Calculated properties

## Cu6In2SnSb (space group Pmm2)
GGA-PBEsol results
DOS near EF (about ±0.4 eV): 0.303 states/eV per atom

## Ti6CoCu5 (space group C2/m)
LDA results
DOS near EF (about ±0.4 eV): 1.188 states/eV per atom
max. atomic spin moment ms: 0.002 Bohr magnetons

## TaNi4P2 (space group P4_2/mnm), neutral point defect V(P), 28-atom cell
GGA-PBEsol results
DOS near EF (about ±0.4 eV): 0.754 states/eV per atom

## Si7C3 (space group Cm)
LDA results
DOS near EF (about ±0.4 eV): 0.136 states/eV per atom

## Ba2Ir3AgSn4 (space group P-4m2), neutral Ir interstitial, 30-atom cell
HSE results
DOS near EF (about ±0.4 eV): 0.503 states/eV per atom

## Ti4CuGaN2 (space group P-6m2)
LDA results
DOS near EF (about ±0.4 eV): 0.599 states/eV per atom

## Pt5B2 (space group P-1), neutral point defect Pt(i), 28-atom cell
r²SCAN results
DOS near EF (about ±0.4 eV): 0.414 states/eV per atom

## 6R-TaS2, point defect Fe(Ta) (site 1 of 2), 1 in 8
GGA-PBEsol results
DOS near EF (about ±0.4 eV): 0.441 states/eV per atom